DFT results

Formula & Space group & Case & Method & Remark & Result \\
\hline
hexagonal Ca2HgN (10-12) & #194 & - & r2SCAN meta-GGA & - & work function 2.32 eV \\
CdZnSe2 & R3m & - & r2SCAN+rVV10 & - & volume 25.3 Å³/atom \\
monoclinic Rb2GeSe3 & #12 & - & r2SCAN meta-GGA & - & density 3.81 g/cm³; energy above competing phases -24 meV/atom; cohesive energy 3.19 eV/atom \\
triclinic Gd2Ge2O7 (gadolinium digermanate) & #1 & V_O^0, under oxygen-rich conditions & r2SCAN meta-GGA & - & formation energy 3.32 eV \\
Ni9Pt2Sb & P-3m1 & - & r2SCAN meta-GGA & - & density 11.87 g/cm³; energy above competing phases 34 meV/atom; cohesive energy 4.73 eV/atom; states at Fermi level 0.96 per eV per atom \\
rhombohedral Ca4CoO6 (11-20) & #167 & - & r2SCAN+U & with the H2O split & adsorption energy of H2O on a metal or metalloid ion -1.73 eV; adsorption energy of CO on a metal or metalloid ion less that of H2O 1.32 eV \\
monoclinic BiAsTe3 & #11 & - & r2SCAN+rVV10, without spin-orbit coupling, averaged at 300 K, over all directions & - & mean hole mass 0.54 mₑ \\
tetragonal Hg3ZnS4 & #121 & - & r2SCAN+rVV10 & - & shear modulus 17 GPa; Young's modulus 47 GPa \\
rhombohedral ZrGa8C7 & #166 & - & the study of doping limits (r2SCAN, against HSE06's band edges) & - & n-type doping limit below the conduction-band bottom -0.69 eV; p-type doping limit above the valence-band top 0.02 eV \\
hexagonal CaAg2Zn3 & #191 & - & DFT (PBEsol) & - & magnetic moment 0.00 μB/atom \\
PdCrSbO6 & P42nm & - & r2SCAN meta-GGA & - & largest atomic moment 2.33 μB; magnetisation 0.00 T; lead of parallel spins over the best other order -7 meV per magnetic atom \\
kappa-Hf9Mo4Si (10-10) & - & - & r2SCAN meta-GGA & - & adsorption energy of H by r2SCAN -1.44 eV \\
tetragonal Be2PbSnP4 (001) & #82 & - & r2SCAN meta-GGA & - & surface energy 0.78 J/m2 \\
rhombohedral bismuth triselenide & - & - & the RPA on parting layers (on PBEsol's orbitals, with r2SCAN+D4's spacing and relaxation) & - & exfoliation energy by the RPA 18.5 meV/Å² \\
NaNb2O4(AsO4) & P21/c & - & r2SCAN meta-GGA & - & volume 13.0 Å³/atom \\
monoclinic AlGe (110) & #14 & - & r2SCAN meta-GGA & - & ionization potential 4.23 eV \\